First-principles data

Cu2O [Pn-3m] | an optimally tuned hybrid (PBE-based) | tuned share of exact exchange at short range: 26.4 % | spread of the Wannier function that it's tuned on: 0.81 Å²
Sn2(BF4)F3 [Pnma] | an optimally tuned hybrid (PBE-based) | tuned share of exact exchange at short range: 55.2 % | spread of the Wannier function that it's tuned on: 1.74 Å²
Li2TaNbO6 [R3] | an optimally tuned hybrid (PBE-based) | tuned share of exact exchange at short range: 24.9 % | spread of the Wannier function that it's tuned on: 1.08 Å²
Ga4SiO8 [C2/m] | an optimally tuned hybrid (PBE-based) | tuned share of exact exchange at short range: 29.5 % | spread of the Wannier function that it's tuned on: 0.92 Å²
Zn3In2Se6 [R3] | an optimally tuned hybrid (PBE-based) | tuned share of exact exchange at short range: 36.6 % | spread of the Wannier function that it's tuned on: 2.70 Å²
β-Al2Te3 | an optimally tuned hybrid (PBE-based) | tuned share of exact exchange at short range: 41.4 % | spread of the Wannier function that it's tuned on: 3.11 Å²
stibnite Sb2S3 [Pnma] | an optimally tuned hybrid (PBE-based) | tuned share of exact exchange at short range: 20.7 % | spread of the Wannier function that it's tuned on: 2.83 Å²
Sr3Ga2O6 [I4/mmm] | an optimally tuned hybrid (PBE-based) | tuned share of exact exchange at short range: 27.3 % | spread of the Wannier function that it's tuned on: 1.22 Å²
YSb3S6 [P21/m] | an optimally tuned hybrid (PBE-based) | tuned share of exact exchange at short range: 20.4 % | spread of the Wannier function that it's tuned on: 2.77 Å²
Rb3ReN3 [P21/c] | an optimally tuned hybrid (PBE-based) | tuned share of exact exchange at short range: 22.9 % | spread of the Wannier function that it's tuned on: 5.28 Å²
Na2Zn3F8 [C2/m] | an optimally tuned hybrid (PBE-based) | tuned share of exact exchange at short range: 43.8 % | spread of the Wannier function that it's tuned on: 0.57 Å²
LiAg3O2 [Ibam] | an optimally tuned hybrid (PBE-based) | tuned share of exact exchange at short range: 15.9 % | spread of the Wannier function that it's tuned on: 1.29 Å²
AgGa2PSe2 [I-4m2] | an optimally tuned hybrid (PBE-based) | tuned share of exact exchange at short range: 31.2 % | spread of the Wannier function that it's tuned on: 2.28 Å²
corundum-type Rh2O3 | an optimally tuned hybrid (PBE-based) | tuned share of exact exchange at short range: 10.6 % | spread of the Wannier function that it's tuned on: 3.63 Å²
scheelite SrWO4 [I41/a] | an optimally tuned hybrid (PBE-based) | tuned share of exact exchange at short range: 25.3 % | spread of the Wannier function that it's tuned on: 1.09 Å²
Mg2GaPN4 [Pmn21] | an optimally tuned hybrid (PBE-based) | tuned share of exact exchange at short range: 27.9 % | spread of the Wannier function that it's tuned on: 1.31 Å²